At the PBEsol level, rhombohedral Ga₂CoFe₄ in #166 shows a ΔH_f of -0.16 eV/atom. At the rVV10 level, monoclinic CdSrSCl₂ in #10 shows an electron effective mass of 0.24 m_0. According to WC, hexagonal InPt₂ in #194 (+1% biaxial strain in the (0001) plane) has an atomic volume of 17.1 Å^3/atom. At the r2SCAN+SOC level, cubic Ru₃Ta in #221 (on the lattice of VRu3) shows a density of states within about 0.2 eV of the Fermi energy of 0.937 states/eV per atom and an average band velocity magnitude at E_F of 5.558 10⁵ m/s. At the HSE06 level, Zr2FeIr2CoGa2 in P-4m2 shows a S-wave velocity of the polycrystalline material of 2.904 km/s and a Debye temperature from elastic constants of 391.2 K. At the vdW-DF2 level, orthorhombic CoFe₃Y₂Ge₄ in #21 shows a total magnetic moment per atom of 0.00 Bohr magnetons per atom. At the r2SCAN+D3(BJ) level, orthorhombic ZrW₃S₆Te₂ in #44 (+2% uniaxial strain along [001], other dimensions held) shows an avg. NN distance r_NN of 2.483 Å, a shortest bond length from Te to its first coordination sphere of 2.729 Å and a longest Te–X distance (X = first-shell neighbor) of 2.744 Å. At the HSE06@PBE level, trigonal ordered In₀.₆₂₅Ga₀.₃₇₅Se in #156 shows a calculated direct band gap of 1.103 eV.